First-principles data

r2SCAN predicts that hexagonal BaZnOSe (P6_3mc) has a principal EFG component Vzz at the Se site of -13.8 ×10²¹ V/m² and a η of the EFG at Se of 0.00.
r2SCAN predicts that cubic AlTi3N4 (Pm-3m) has a principal EFG component Vzz at the Al site of 0.00 ×10²¹ V/m², a principal EFG component Vzz at the Ti site of -1.01 ×10²¹ V/m², a η of the EFG at Ti of 0.00, a Ti quadrupolar coupling constant CQ (absolute value) of 6.02 MHz and a highest ν_NQR(Ti) of 1.29 MHz.
r²SCAN+rVV10 gives monoclinic Ba6As2NS (P2_1/c) a principal EFG component Vzz at the As site of -3.03 ×10²¹ V/m², a η of the EFG at As of 0.69, an As quadrupolar coupling constant CQ (absolute value) of 22.8 MHz, a highest ν_NQR(As) of 12.3 MHz, a principal EFG component Vzz at the N site of 0.90 ×10²¹ V/m² and a η of the EFG at N of 0.88.
r²SCAN+U predicts that rhombohedral K6Na2MnW6O24·12H2O (R-3m) has a principal EFG component Vzz at the W site of -14.3 ×10²¹ V/m² and a η of the EFG at W of 0.30.